First-principles data

With DSH, we obtain for BaZnH2O2At2 in Cm a calculated minimum direct band gap of 4.374 eV.
With PBEsol, we obtain for Ge4SnTe5 in R-3m a minimum optical phonon frequency ω_min at the Γ point (imaginary modes negative) of -64.48 cm-1.
Calculations on W2CSe2 in R-3m with r2SCAN+D3(BJ) yield a formation energy per atom of -0.22 eV per atom.
Calculations on the calcium beryllium nitride Ca2BeN2 in I4/mmm (at the lattice parameters of Sr2BeN2) with PBEsol yield a minimum optical phonon frequency ω_min at the Γ point (imaginary modes negative) of 96.86 cm-1.
With HSE06+BSE, we obtain for NaGeCl3 in R3c (+2.25% equibiaxial strain in (0001)) a binding energy E_b of the lowest-energy direct exciton of 1.272 eV, a lowest bright exciton energy of 3.751 eV and a n at 589 nm including e–h interaction of 1.911.
Calculations on the gallium tantalum oxide GaTaO4 in Pnc2 with r²SCAN yield a formation energy per atom of -2.66 eV per atom.
Calculations on the cesium sodium mercury selenide CsNaHgSe2 in I-4m2 with PET-OMat-S (machine-learned potential) yield a V/N of 32.2 Å3/atom.
With BEEF-vdW, we obtain for the yttrium zirconium nitride Y2ZrN3 in I4/mmm a calculated bandgap energy of 0.00 eV.
Calculations on BiSbSSe2 in Cm with r2SCAN+D3(BJ) yield a directionally averaged hole effective mass (harmonic mean) of 0.485 mₑ and a largest normal-mode wavenumber at the simulation cell's Brillouin-zone center of 249.2 cm-1.
With MACE-MPA-0 (machine-learned potential), we obtain for the hafnium iridium bismuth antimonide Hf4Ir4Bi3Sb in P-43m a V/N of 22.1 Å3/atom.
With TASK, we obtain for the sodium lithium gallium selenide NaLiGa2Se4 in I-4 a m_e* of 0.46 mₑ.
With r²SCAN, we obtain for intermetallic BaPt3Ag2 in P6/mmm (at the lattice parameters of BaPt3Cu2) a mean nearest-neighbor separation of 2.696 Å and a mean Ag-site bond distance (CN = 6) of 2.598 Å.